Computed values

## W–O bond cleavage in WO2(OH)-OWO2OH (a cluster model of WO3) by H3PO4 in aqueous solution, 2 extra explicit H2O, [etchant] = 1 M, incoming ligand coordinates to the metal first
PBE0-D3(BJ)/SMD//B3LYP-D4 results
remark: this method missed its lab check; the metal has fewer neighbors than in many solids, so may react far more easily than its film; the metal may hold too few waters; ωB97M-V's barriers on metals are below measured ones; forms with a further bridge, which can be much lower, were left out
Gibbs energy barrier at 25 °C (largest rise from the reactants or any minimum reached first, even off the path): 25.0 kJ/mol
log10 of the Eyring rate per bond in s⁻¹ (25 °C, 1 mol/L of etchant): 8.4

## Mo substituting for Ni at the Σ5 (310)[001] symmetric tilt grain boundary in fluorite NiSi2, substituting for Ni 0.9 Å from the boundary plane, one solute atom per 0.92 nm²
r²SCAN results
remark: not checked against measurements
segregation energy from a substitutional site in bulk NiSi2 (negative if bound): -0.30 eV

## diffusion of the interstitial B along the coincidence interface of RuAl(110) with Ti-terminated TiN(111), matched at 13:21 surface cells, rotated by 11.3°, TiN strained by 1.7% and -1.2%
r²SCAN results
remark: this method missed its lab check; an idealized interface
segregation energy from the same defect in bulk RuAl (negative if bound): -1.05 eV

## wurtzite ZnO, interstitial Ni, RTA at 300 K, q = +2, S = 2/2, n_def = 1×10²⁰ cm⁻³, without phonon–carrier scattering
HSE06 (partly with r²SCAN force constants) + T-matrix and Boltzmann transport results
remark: the same calculation in r2SCAN missed its lab check on dopants that give free carriers; the defect's scattering is probably a little low; leaves out scattering by the defect's spin or reorientation
phonon frequency (below which 50% of the heat is carried): 1.6 THz
phonon mean free path (below which 50% of the heat is carried): 220 nm